Simulation summary

crystal	space group	functional	formation energy [eV per atom]
Mg<sub>23</sub>RuW<sub>8</sub>O<sub>48</sub>	P1	r²SCANh	-2.65
MgRu2Al2	I4/mmm	DFT (PBEsol)	-0.37
Ag<sub>14</sub>In<sub>7</sub>Ga<sub>6</sub>SbO<sub>28</sub>	P-3	r²SCANh	-1.24
Sr3MgCdAs2Se2	P63mc	r²SCAN+rVV10	-1.58
InGaTe2	Pnnm	HSE06 hybrid DFT	-0.45
Ni4OsPt10Zn	P4/mmm	r2SCAN meta-GGA	-0.13
Na<sub>2</sub>Li<sub>7</sub>Mg<sub>3</sub>Au<sub>6</sub>In<sub>3</sub>Sn<sub>3</sub>	P3m1	r²SCAN+rVV10	-0.46
Hf<sub>16</sub>Ni<sub>31</sub>CdAl<sub>16</sub>	I-43m	DFT (PBEsol)	-0.61
Cs<sub>8</sub>K<sub>4</sub>LiAg<sub>5</sub>BiTa<sub>5</sub>Te<sub>24</sub>	F222	r²SCAN+rVV10	-0.76
HfZr<sub>3</sub>O<sub>8</sub>	P-4m2	r2SCAN meta-GGA	-3.71
NbMoS<sub>3</sub>	P6<sub>3</sub>22	r2SCAN meta-GGA	-1.05
Pt2AsTe3	C2/m	r2SCAN meta-GGA	-0.38